{"formula": "delafossite CuTaN2", "sg": "R-3m", "xc": "GLLB-SC", "remark": "doubtful", "electron effective mass m* [mₑ]": 0.49}
{"formula": "CuInCl4", "sg": "No. 10", "xc": "r²SCAN", "electron effective mass m* [mₑ]": 0.58}
{"formula": "SnGeSeTe", "sg": "No. 6", "case": "under +5.4% shear between [100] and [010]", "xc": "r²SCAN+rVV10", "electron effective mass m* [mₑ]": 0.26}
{"formula": "ordered Sc0.5Al0.5N", "sg": "No. 156", "xc": "r²SCAN", "remark": "doubtful", "electron effective mass m* [mₑ]": 1.22}
{"formula": "Zr3SiO8", "sg": "No. 47", "xc": "r²SCAN", "electron effective mass m* [mₑ]": 0.89}
{"formula": "PbZn2SeTe2", "sg": "Imm2", "xc": "PBEsol", "remark": "doubtful", "electron effective mass m* [mₑ]": 0.25}
{"formula": "Ge2Y2O5", "sg": "No. 164", "xc": "r²SCAN+rVV10", "electron effective mass m* [mₑ]": 0.44}
{"formula": "Lu4Ti3O12", "sg": "R-3", "xc": "optB88-vdW", "electron effective mass m* [mₑ]": 1.37}